compound; case; theory; remark; Si self-interstitial E_m ∥ [11̄0] [eV]; Si self-interstitial E_m ∥ [114̄] [eV]
Si self-diffusion along the Σ9 (221)[1-10] symmetric tilt grain boundary in diamond-cubic Si; charge state 0; DFT-r2SCAN; "not checked against measurements; a lower path may exist"; 0.48; 1.25